Computed values

Q: What does r2SCAN meta-GGA give for an O atom (bonded to 1 In, 1 Ga and 2 Zn; 3.07 Å from the defect) at an O vacancy holding two H (charge +2; as one H on metal and a hydroxyl; the missing O was bonded to 1 In, 1 Ga and 2 Zn; nearest metals Ga at 1.9 Å, Zn at 2.1 Å, Zn at 2.5 Å, In at 2.6 Å and Ga at 3.5 Å) in a-InGaZnO$_4$ obtained at a quenching rate of 3 K ps⁻¹ (remark: such values missed their lab check; a learned potential made the glass; includes a lasting rearrangement of the glass)?
A: The C_Q(¹⁷O) is 2.43 MHz and the EFG asymmetry parameter η is 0.62.

Q: What does LAK on r2SCAN geometries give for an O atom (bonded to 3 In and 1 Zn; 2.59 Å from the defect) at an O vacancy holding two H (charge 0; as two H on metals; the missing O was bonded to 2 In and 2 Zn; nearest metals Zn at 1.9 Å, In at 2.2 Å, Zn at 2.5 Å, In at 2.5 Å and Zn at 3.0 Å) in amorphous InGaZnO_x (In/Ga/Zn molar ratio 3/1/1) (remark: such values missed their lab check; a learned potential made the glass)?
A: The C_Q(¹⁷O) is -2.13 MHz.

Task: estimate the r2SCAN meta-GGA result for an O atom (bonded to 3 In and 1 Zn; to 3 In without the defect; 3.30 Å from the defect) at interstitial H (charge -1; as a hydroxyl; nearest metals Ga at 2.3 Å, In at 2.4 Å, In at 2.6 Å, Zn at 2.7 Å and In at 2.7 Å) in amorphous InGaZnO_x (In/Ga/Zn molar ratio 4/1/1) (remark: such values missed their lab check; a learned potential made the glass; metals trap two of the electrons, and in HSE06 such forms are almost never as stable as charge +1).
Answer: C_Q(¹⁷O) -2.88 MHz and EFG asymmetry parameter η 0.67

Q: What does r2SCAN meta-GGA give for an O atom (bonded to 2 In and 2 Zn; 3.64 Å from the defect) at interstitial H (charge +1; as a hydroxyl; nearest metals Zn at 2.4 Å, Zn at 2.5 Å, In at 2.5 Å, Zn at 2.5 Å and Ga at 2.6 Å) in amorphous InGaZnO_x (In/Ga/Zn molar ratio 5/1/6) (remark: such values missed their lab check; a learned potential made the glass)?
A: The C_Q(¹⁷O) is 2.73 MHz and the EFG asymmetry parameter η is 0.60.

Task: estimate the r2SCAN meta-GGA result for an O atom (bonded to 3 In and 1 Ga; 2.76 Å from the defect) at interstitial H (charge +1; as a hydroxyl; nearest metals Zn at 2.3 Å, In at 2.6 Å, In at 2.7 Å, In at 2.9 Å and In at 2.9 Å) in amorphous InGaZnO_x (In/Ga/Zn molar ratio 2/1/1) (remark: such values missed their lab check; a learned potential made the glass).
Answer: C_Q(¹⁷O) -2.35 MHz and EFG asymmetry parameter η 0.82

Task: estimate the LAK on r2SCAN geometries result for an O atom (bonded to 1 In, 1 Ga and 1 Zn; 3.79 Å from the defect) at an O vacancy holding one H (charge -1; as H on metal; the missing O was bonded to 2 In, 1 Ga and 1 Zn; nearest metals In at 1.5 Å, In at 1.8 Å, In at 2.6 Å, In at 2.8 Å and Ga at 3.4 Å) in amorphous InGaZnO_x (In/Ga/Zn molar ratio 2/3/1) (remark: such values missed their lab check; a learned potential made the glass; metals trap two of the electrons, and in HSE06 such forms are almost never as stable as charge +1).
Answer: C_Q(¹⁷O) -4.40 MHz

Task: estimate the LAK on r2SCAN geometries result for an O atom (bonded to 1 In and 3 Zn; 2.80 Å from the defect) at interstitial H (charge -1; as H on metal; nearest metals In at 2.0 Å, In at 2.1 Å, Zn at 2.4 Å, Zn at 2.6 Å and Zn at 2.7 Å) in amorphous In-Zn-O with In:Zn = 1:3 (remark: such values missed their lab check; a learned potential made the glass; usually not the lowest form at this charge).
Answer: C_Q(¹⁷O) -0.89 MHz

Q: What does LAK on r2SCAN geometries give for an O atom (bonded to 3 In and 1 Ga at 1.98 to 2.17 Å) in amorphous InGaZnO_x (In/Ga/Zn molar ratio 3/1/2) (defect-free, melt-quenched sample 4) (remark: such values missed their lab check; a learned potential made the glass)?
A: The C_Q(¹⁷O) is 1.86 MHz.